Q: What does HSE give for a two-dimensional crystal of SnGeSe$_2$ (under an in-plane biaxial strain of +4.5%)?
A: The theoretical direct band gap is 1.884 eV.

Q: What does GGA-PBEsol give for GeSi$_5$N$_8$ (space group #6) (-1% [010] uniaxial strain)?
A: The cell volume per atom is 11 Å³/atom.

Q: What does GGA-PBE give for InLiO (space group #12)?
A: The average DOS within approximately ±0.4 eV of the Fermi level is 0.135 states/eV per atom.

Task: estimate the AM05 result for CsCl-type SiRu (space group Pm-3m) (+0.8% biaxial strain in the (001) plane).
Answer: E$_{strained}$ − E$_{unstrained}$ 2.789 meV/atom and mean in-plane normal stress in the tension-positive convention 4.503 GPa

Q: What does PBE+D3(BJ) give for CuSnO2 (space group P4mm) (-1.2% biaxial strain in the (001) plane)?
A: The unit cell dimension a is 3.784 angstrom, the average nearest-neighbor distance ⟨d$_{NN}$⟩ is 2.010 angstrom, the shortest O nearest-neighbour distance is 1.929 angstrom and the maximum first-shell O–neighbour separation r$_{max}$ is 1.929 angstrom.

Q: What does GGA-PBEsol give for TaW$_2$MoS$_8$ (space group #25) (+1.6% [100] uniaxial strain)?
A: The theoretical electronic band gap is 0.0 eV.

Task: estimate the HSE06@PBE result for YInN$_2$ (space group #166).
Answer: theoretical direct band gap 3.057 eV

Task: estimate the revTPSS result for ScIn2AlN4 (space group C2/m).
Answer: average electron effective mass 0.17 m₀

Task: estimate the PBE+D3 result for CsRbGa$_2$BrCl$_5$ (space group #44).
Answer: enthalpy of formation -1.6 eV/atom

Task: estimate the PBE+U result for BaSrCoNiO5 (space group Pmmm) (at 6 GPa) (remark: doubtful: the cell isn't fully relaxed).
Answer: average DOS within approximately ±0.2 eV of the Fermi level 0.605 states/eV per atom, spin polarization ratio near the Fermi energy -64.34 % and highest spin moment of any atom 3.104 Bohr magnetons

Q: What does GGA-PBEsol give for ThCo$_2$Ge$_2$ (space group #129) (↑↓↑↓ spin stacking of (110) planes)?
A: The theoretical electronic band gap is 0.0 eV.

Q: What does GGA-PBE give for AuInSn3 (space group Cc) (+1% biaxial strain in the (100) plane, other dimensions held)?
A: The average nearest-neighbor distance ⟨d$_{NN}$⟩ is 2.920 angstrom, the shortest Au nearest-neighbour distance is 2.905 angstrom and the maximum first-shell Au–neighbour separation r$_{max}$ is 2.974 angstrom.

Q: What does GGA-PBEsol give for TiNbO$_4$ (space group #115) (lattice parameters set to ScNbO$_4$ values)?
A: The average DOS within approximately ±0.2 eV of the Fermi level is 0.684 states/eV per atom, the spin polarization ratio near the Fermi energy is 85.00 % and the highest spin moment of any atom is 0.474 Bohr magnetons.

Q: What does B3LYP give for Cu$_2$CN$_2$ (space group #139)?
A: The theoretical electronic band gap is 2.1 eV.

Q: What does r²SCAN give for Ga$_2$O$_3$ (space group #164)?
A: The harmonic mean of the directional hole effective masses is 0.895 m₀.

Task: estimate the HSE06@PBE result for Ge$_2$N$_2$O (space group #36) (at 4 gigapascals).
Answer: theoretical direct band gap 4.713 eV